1. amorphous InGaZnO4 of low density (5.24 g/cm³), In atom (bonded to 6 O; 2.99 Å from the defect) at interstitial H (charge -1; as a hydroxyl; nearest metals Zn at 2.4 Å, In at 2.6 Å, In at 3.0 Å, Ga at 3.2 Å and Ga at 3.2 Å): HSE06 on r2SCAN geometries (remark: such values missed their lab check, which had only other elements; a learned potential made the glass; metals trap two of the electrons, and in HSE06 such forms are almost never as stable as charge +1; includes a lasting rearrangement of the glass) quadrupole coupling C_Q of ¹¹⁵In -327 MHz